With r2SCAN, we obtain for a 4H-SiC channel with an a-Ti0.7Y0.3O1.85 dielectric (remark: a learned potential made the glass) a dielectric film density of 3.979 g/cm^3 and an insulator ε∞ of 4.417. With r2SCAN, we obtain for a Ge channel with an a-Al0.8Mg0.2O1.4 dielectric (remark: a learned potential made the glass; this method failed its lab check) a dielectric film density of 2.905 g/cm^3 and an insulator ε∞ of 2.667. With r2SCAN, we obtain for amorphous Sc0.9Ga0.1O1.5 on GaN (remark: a learned potential made the glass) a dielectric film density of 3.797 g/cm^3 and an insulator ε∞ of 4.108. Calculations on a 4H-SiC channel with an a-Al0.5Ca0.5O0.76N0.33 dielectric with r2SCAN (remark: a learned potential made the glass) yield a dielectric film density of 2.914 g/cm^3 and an insulator ε∞ of 3.433. With r2SCAN, we obtain for amorphous AlNbO4 on GaN (remark: a learned potential made the glass) a dielectric film density of 3.511 g/cm^3 and an insulator ε∞ of 3.348. With r2SCAN, we obtain for a 1L MoSe2 channel with an a-Nb0.9Si0.1O2.45 dielectric (remark: a learned potential made the glass; this method failed its lab check) a dielectric film density of 3.742 g/cm^3 and an insulator ε∞ of 3.997. With r2SCAN, we obtain for a 4H-SiC channel with an a-Ti0.7Si0.3O2 dielectric (remark: a learned potential made the glass) a dielectric film density of 2.544 g/cm^3 and an insulator ε∞ of 3.260.